{"formula": "α-gallium mononitride", "case": "gallium-site cadmium paired with gallium-site tin, charge +1, spin 1/2, about Cs symmetry, nucleus: Ga with 4 N at 1.92 to 1.98 Å, 5.2 Å from the atom with the most spin, mean of 2 alike", "xc": "HSE06", "remark": "the isotropic part lacks core polarization", "⁶⁹Ga A-tensor eigenvalue of least magnitude [MHz]": -9.11, "middle principal value of A(⁶⁹Ga) by magnitude [MHz]": -16.5, "principal value of A(⁶⁹Ga) with the greatest magnitude [MHz]": -16.6}